Calculated properties

Calculations on Zn5AuAgMg5 in Pm with PET-OMAD-S (machine-learned potential) yield a volume of 17.6 Å³/atom. Calculations on substitutional Zr on the Ta site in theta-tantalum(III) nitride (1/18 substitution) with r2SCAN (remark: doubtful) yield a density of states within about 0.4 eV of the Fermi level of 0.127 states/eV per atom.